Simulation summary

Y₂CoWO₆ (R-3, no. 148), ferromagnetic order | DFT (r2SCAN) | maximum site-projected spin moment: 2.014 μB
CrSnO₂ (P6₃/mmc, no. 194), AFM ↑↓↑↓ | DFT-LDA | maximum site-projected spin moment: 2.783 μB | magnetic energy difference ΔE vs. the FM-start calculation: -0.367 meV per Cr atom